HSE06 on r2SCAN geometries gives an O atom (neighbours Zn at 1.92 Å (which has 4 O), Ga at 1.92 Å (4 O), Ga at 1.94 Å (4 O), Zn at 2.40 Å (4 O); 2.75 Å from the defect) at an O vacancy holding one H (charge +1; as H on metal; the missing O was bonded to 2 In and 2 Zn; nearest metals In at 2.0 Å, Zn at 2.2 Å, In at 2.2 Å, Zn at 2.3 Å and Ga at 3.4 Å) in low-density a-InGaZnO$_4$ (ρ = 5.24 g/cm³) (remark: such values missed their lab check; a learned potential made the glass) a ¹⁷O quadrupole coupling C_Q (eQV_zz/h) of 3.82 MHz and a quadrupolar asymmetry parameter η$_Q$ of 0.12.